First-principles data

## BaSi2 (No. 12), (010) face, 6.3 Å film
r2SCAN results
remark: doubtful: the gap is so narrow that the bands may be crossed or inverted
calculated band gap: 0.1 eV
lab value: bulk BaSi2 (Pnma): band gap = 1.3 eV

## TaV3Te8 (R-3m)
rev-vdW-DF2 results
volume: 26 Å³/atom

## MgTlO6I (P312), (11-20) surface, 10.4 Å film
r2SCAN results
VBM depth below vacuum: 7.9 eV

## Sb2STe2 (Pm), sheet, 1 layer
HSE06+D3 results
cleaving energy: 0.2 J m⁻²

## ScBiGa4Al2N8 (No. 6)
HSE06 results
average nearest-neighbor distance around Bi (CN = 4): 2.283 Å
average nearest-neighbor distance around Sc (CN = 4): 2.099 Å

## Mn2FePdNi2 (No. 99)
HSE06 results
net magnetic moment μ: 2.2 Bohr magnetons per atom

## LaIrZn (No. 62)
PET-OMAD-S (machine-learned potential) results
volume: 20 Å³/atom

## Fe4Rh5Zn (No. 123), (110) face, 8.4 Å film
HSEsol results
DOS within ~0.2 eV of E_F: 0.272 states/eV per atom
DOS spin polarization near E_F: -39.24 %
maximum site-projected spin moment: 3.694 Bohr magnetons